First-principles data

Within DD-PBE0 on HSE06 geometries, the magnesium-tin pair (Mg_In–Sn_In) in bixbyite indium oxide (Ia-3) (q = +1, S = 1/2, 6-fold and 6-fold coordinated In sites with mean O–In distances of 2.18 and 2.19 Å, approximate C1 symmetry) is found to have a total spin population on the In atoms of -0.02 electrons, a total spin population on the Mg atoms of -0.01 electrons, a total spin population on the O atoms of 1.03 electrons and a total spin population on the Sn atoms of 0.00 electrons.